First-principles data

- GaAlBAs$_{3}$ (No. 156): DFT (PBEsol) shear modulus (Hill average) 50.40 GPa, Young's modulus (Hill average) 125.6 GPa, elastic constant C11 146.7 GPa, elastic constant C12 44.03 GPa, elastic constant C13 42.01 GPa
- Hf$_{2}$V$_{4}$CN$_{5}$ (No. 156): DFT (PBEsol) elastic constant C33 504.5 GPa, elastic constant C44 186.6 GPa, Poisson's ratio (Hill average) 0.273, longitudinal speed of sound in a polycrystal 7.447 km/s, transverse speed of sound in a polycrystal 4.162 km/s, elastic Debye temperature 650.5 K
- AgRhPdZn (No. 216): HSE06 hybrid DFT volume 14.9 Å³ per atom
- IrRhZnSi (No. 216): DFT (PBEsol) volume 12.9 Å³ per atom